With LDA, we obtain for the (11-20) surface of In2AsP (space group P3m1) (8.4 Å film) a γ$_{surf}$ of 0.62 J/m². Calculations on the (001) surface of FeTi2S4 (space group C2/m) (15.0 Å film) with LDA (remark: doubtful) yield a γ$_{surf}$ of 1.89 J/m². Calculations on the (110) surface of NbAs2 (space group C2/m) (12.4 Å film) with PBEsol yield a γ$_{surf}$ of 1.53 J/m². With MACE-MPA-0 (machine-learned potential), we obtain for CrFeB$_{8}$ (110) (space group P2/m) (7.4 Å film) a γ$_{surf}$ of 2.06 J/m². With revPBE, we obtain for RhCuAl$_{4}$ (100) (space group I422) (9.0 Å film) (remark: doubtful: it includes the strain energy of another functional's geometry) a γ$_{surf}$ of 1.51 J/m². With r2SCAN+D3(BJ), we obtain for the (10-10) surface of Ba3Al3SiGe2 (space group R32) (4.4 Å film) (remark: doubtful: it includes the strain energy of another functional's geometry) a γ$_{surf}$ of 0.83 J/m². With PET-OMat-S (machine-learned potential), we obtain for a (001)-oriented surface of Fe$_{2}$TeO$_{6}$ (iron tellurate) (space group P4$_{2}$/mnm) (13.4 Å film) (remark: not the ground state) a γ$_{surf}$ of 1.29 J/m². With PET-OMAD-S (machine-learned potential), we obtain for the (110) surface of HfZrC2 (space group P4/mmm) (7.0 Å film) a γ$_{surf}$ of 1.87 J/m². With PBEsol, we obtain for the (10-10) surface of NiAs-type SnCu (space group P63/mmc) (10.7 Å film) a γ$_{surf}$ of 0.96 J/m². With r²SCAN, we obtain for InAlNSb (11$\bar{2}$0) (space group P3m1) (5.8 Å film) (remark: doubtful: it includes the strain energy of another functional's geometry) a γ$_{surf}$ of 0.39 J/m². Calculations on hexagonal Ni$_{3}$Sn (0001) (4.3 Å film) with optB88-vdW (remark: doubtful: it includes the strain energy of another functional's geometry) yield a γ$_{surf}$ of 1.63 J/m². With MACE-MPA-0 (machine-learned potential), we obtain for KScBr$_{4}$ (010) (space group Cmmm) (10.6 Å film) a γ$_{surf}$ of 0.01 J/m². Calculations on rock-salt scandium nitride (001) (space group Fm$\bar{3}$m) (6.7 Å film) with PBE (remark: doubtful: it includes the strain energy of another functional's geometry) yield a γ$_{surf}$ of 1.23 J/m². With r²SCAN, we obtain for the (001) surface of BiSeCl (space group Pnma) (15.6 Å film) (remark: doubtful: it includes the strain energy of another functional's geometry) a γ$_{surf}$ of 0.10 J/m². With SevenNet-l3i5 (machine-learned potential), we obtain for InGa$_{2}$P$_{2}$As (010) (space group Cm) (6.0 Å film) a γ$_{surf}$ of 0.63 J/m². With LAK, we obtain for the (11-20) surface of Mg2AsCl (space group R3m) (10.9 Å film) (remark: doubtful: it includes the strain energy of another functional's geometry) a γ$_{surf}$ of 0.11 J/m². Calculations on Hf$_{2}$TiN$_{3}$ (110) (space group I4/mmm) (4.5 Å film) with PBE yield a γ$_{surf}$ of 1.45 J/m². With SevenNet-l3i5 (machine-learned potential), we obtain for MoAl$_{2}$ (010) (space group Cmmm) (18.2 Å film) a γ$_{surf}$ of 2.00 J/m². With vdW-DF-cx, we obtain for Pt$_{2}$Al$_{3}$ (10$\bar{1}$0) (space group P$\bar{3}$m1) (10.9 Å film) (remark: doubtful: it includes the strain energy of another functional's geometry) a γ$_{surf}$ of 2.29 J/m². Calculations on L12 Ni$_{3}$Fe (111) (space group Pm$\bar{3}$m) (10.2 Å film) with PET-OMat-S (machine-learned potential) yield a γ$_{surf}$ of 2.09 J/m². With r2SCAN+D4, we obtain for BaMg$_{2}$N$_{2}$ (110) (space group P2/m) (5.4 Å film) (remark: doubtful: it includes the strain energy of another functional's geometry) a γ$_{surf}$ of 0.07 J/m². Calculations on the (100) surface of ZrTiO4 (space group Pmma) (3.9 Å film) with PBEsol yield a γ$_{surf}$ of 0.70 J/m². Calculations on NbVC (11$\bar{2}$0) (space group P3m1) (7.6 Å film) with PET-OMat-S (machine-learned potential) yield a γ$_{surf}$ of 2.91 J/m². With r2SCAN+rVV10, we obtain for GaAlN$_{2}$ (11$\bar{2}$0) (space group P3m1) (4.8 Å film) (remark: doubtful: it includes the strain energy of another functional's geometry) a γ$_{surf}$ of 2.47 J/m².